compound, symmetry, system, functional, remark, result, experiment
CoPd3, Pm-3m, -, AM05, -, average DOS within approximately ±0.2 eV of the Fermi level 1.703 states/eV per atom; spin polarization near the Fermi level -69.77 %; highest spin magnetic moment among all atomic sites 2.073 μB, "CoPd3 (phase not stated): ordered moment 2 μB (for Co, neutron diffraction)"
PdNi4, R-3m, -, DFT-PBEsol, -, magnetic moment per atom 0.57 μB per atom, -
Bi2Te3, R-3m, "nanosheet, 1 layer", r2SCAN+rVV10, -, EA 4.33 eV, Bi2Te3 (R-3m): electron affinity 5.2 eV
RhAl3 (110) surface, P4/mmm, 8.0 Å film, DFT-r2SCAN, doubtful: it includes the strain energy of another functional's geometry, surface energy 1.64 J/m^2, -